Simulation summary

TiVO3 (R3c), transition: Néel by r2SCAN+U fit to orders, mean field => mean-field Néel temperature T_N from energy mapping 242 K
MgZrCu2Sn2 (I-42d) by DFT (PBE) => average volume per atom 20.3 Å³ per atom
AgAlTe2 (Pna2_1) by DFT (r2SCAN) => ρ 5.26 g/cm^3, energy relative to competing phases -35 meV/atom, cohesive energy per atom 3.19 eV/atom
ZrMnGe (P-62m) by DFT (PBE) => average volume per atom 16.7 Å³ per atom
NaHgOBr (Pmma) by DFT (PBE) => net magnetic moment μ 0.00 μB per atom
LiNb3O6 (Immm) by r2SCAN+D4 => enthalpy of formation -2.71 eV/atom
MnO (P6_3/mmc) by r2SCAN+U => computed direct band gap 2.11 eV
TlCl2 (I41/a) by DFT (r2SCAN) => net magnetic moment μ 0.00 μB per atom
LiPd4S8 (P-3m1) by the learned potential PET-MAD, at its own relaxed structure and not DFT's => MLIP equilibrium volume V0 18.89 Å³ per atom, formation energy from geometry optimization with a machine learning interatomic potential alone -0.380 eV/atom, energy above the hull after geometry optimization with a machine-learning force field alone 110 meV/atom
LuOCl (R-3m) by an optimally tuned hybrid (PBE-based, with a spin-orbit correction) => computed band gap indirectness (E_dir − Eg) from the optimally tuned hybrid 0.25 eV
Zr3O4TeS (P4mm) by r2SCAN+rVV10 => net magnetic moment μ 0.00 μB per atom
LiAlS2 (Pmc2_1) by HSEsol => net magnetic moment μ 0.00 μB per atom